Simulation summary

1. Ga3SiCP2N (Pm): PET-OMat-S (machine-learned potential) longitudinal sound velocity v_l (polycrystalline) 6.892 km/s, isotropic aggregate V_S 4.021 km/s, Debye temperature from elastic constants 533.7 K
2. CGe3 (Pmmn): GFN1-xTB (tight binding) longitudinal sound velocity v_l (polycrystalline) 5.562 km/s, isotropic aggregate V_S 3.046 km/s, Debye temperature from elastic constants 384.8 K
3. YInGa2Al2N6 (C2): PBEsol longitudinal sound velocity v_l (polycrystalline) 6.876 km/s, isotropic aggregate V_S 3.461 km/s, Debye temperature from elastic constants 496.4 K
4. VMoSiGe3 (Cm): PBEsol longitudinal sound velocity v_l (polycrystalline) 6.796 km/s, isotropic aggregate V_S 4.218 km/s, Debye temperature from elastic constants 572.4 K
5. CuGa2PSeS (C222_1): PBEsol longitudinal sound velocity v_l (polycrystalline) 5.253 km/s, isotropic aggregate V_S 2.842 km/s, Debye temperature from elastic constants 348.4 K
6. SnSi7GeC (Cm): MACE-MPA-0 (machine-learned potential) longitudinal sound velocity v_l (polycrystalline) 5.862 km/s, isotropic aggregate V_S 3.191 km/s, Debye temperature from elastic constants 392.3 K
7. V6Cr3MoAl2 (I4mm): PBEsol longitudinal sound velocity v_l (polycrystalline) 6.715 km/s, isotropic aggregate V_S 3.335 km/s, Debye temperature from elastic constants 473.7 K
8. Mg8Hf3ZrPb4 (I4/mmm): PBEsol longitudinal sound velocity v_l (polycrystalline) 3.984 km/s, isotropic aggregate V_S 2.355 km/s, Debye temperature from elastic constants 279.6 K
9. cubic perovskite strontium ferrate(IV): PET-OMat-S (machine-learned potential) longitudinal sound velocity v_l (polycrystalline) 6.711 km/s, isotropic aggregate V_S 3.982 km/s, Debye temperature from elastic constants 575.2 K
10. InGaB4As6 (Cm): r²SCAN longitudinal sound velocity v_l (polycrystalline) 6.197 km/s, isotropic aggregate V_S 3.809 km/s, Debye temperature from elastic constants 486.3 K
11. CuInSn (F-43m): PET-OMAD-S (machine-learned potential) longitudinal sound velocity v_l (polycrystalline) 3.386 km/s, isotropic aggregate V_S 1.539 km/s, Debye temperature from elastic constants 187.3 K
12. Cs2MnBr6 (Fm-3m): PET-OMat-S (machine-learned potential) longitudinal sound velocity v_l (polycrystalline) 1.738 km/s, isotropic aggregate V_S 0.940 km/s, Debye temperature from elastic constants 93.74 K
13. Rh3Ni (Fmmm): r²SCAN longitudinal sound velocity v_l (polycrystalline) 6.112 km/s, isotropic aggregate V_S 3.391 km/s, Debye temperature from elastic constants 477.5 K
14. Fe4Pt2Pd2Ni (C2/m): PBEsol longitudinal sound velocity v_l (polycrystalline) 4.910 km/s, isotropic aggregate V_S 2.352 km/s, Debye temperature from elastic constants 334.7 K
15. In3As2P (Cmc21): r²SCAN longitudinal sound velocity v_l (polycrystalline) 4.383 km/s, isotropic aggregate V_S 2.398 km/s, Debye temperature from elastic constants 263.7 K
16. LaMn2SiN (Cmcm): PBEsol (remark: not the ground state) longitudinal sound velocity v_l (polycrystalline) 6.187 km/s, isotropic aggregate V_S 3.381 km/s, Debye temperature from elastic constants 465.2 K
17. KSrRhH6 (F-43m): PET-OMat-S (machine-learned potential) longitudinal sound velocity v_l (polycrystalline) 4.068 km/s, isotropic aggregate V_S 2.278 km/s, Debye temperature from elastic constants 320.4 K
18. In4SbP3 (P-43m): r²SCAN longitudinal sound velocity v_l (polycrystalline) 4.499 km/s, isotropic aggregate V_S 2.466 km/s, Debye temperature from elastic constants 269.8 K
19. Sc4C3 (I-43d): PET-OMat-S (machine-learned potential) longitudinal sound velocity v_l (polycrystalline) 6.665 km/s, isotropic aggregate V_S 3.389 km/s, Debye temperature from elastic constants 474.5 K
20. Ti2FeIr (P4/mmm): r²SCAN longitudinal sound velocity v_l (polycrystalline) 5.611 km/s, isotropic aggregate V_S 3.075 km/s, Debye temperature from elastic constants 422.8 K
21. Li2CdSiTe2Se2 (C2): PBEsol longitudinal sound velocity v_l (polycrystalline) 3.351 km/s, isotropic aggregate V_S 1.686 km/s, Debye temperature from elastic constants 189.4 K
22. In2AlGa5P6Sb2 (Cm): PET-OMAD-S (machine-learned potential) longitudinal sound velocity v_l (polycrystalline) 4.824 km/s, isotropic aggregate V_S 2.602 km/s, Debye temperature from elastic constants 302.1 K
23. Ta2VNi6Zn3 (Cmmm): PBEsol longitudinal sound velocity v_l (polycrystalline) 5.242 km/s, isotropic aggregate V_S 2.664 km/s, Debye temperature from elastic constants 385.4 K
24. Zr4Cr2Ti5Mn (Amm2): PBEsol longitudinal sound velocity v_l (polycrystalline) 4.916 km/s, isotropic aggregate V_S 1.657 km/s, Debye temperature from elastic constants 219.1 K